Computed values

1. TiN(001) on Ta-ended TaN(10−12) (tungsten carbide structure): r²SCAN+rVV10 ideal work of separation (W_sep) 2.43 J/m2, W_adh (upper limit 2 × metal surface energy) 2.43 J/m2, contact angle 69 degrees, interface spacing 2.16 Å
2. orthorhombic SrCaGe(001)/hexagonal CdS(0001)A stack: r²SCAN+rVV10 separation work 1.42 J/m2, minimum distance across the interface d_min 2.46 Å, interface dipole -1.98 eV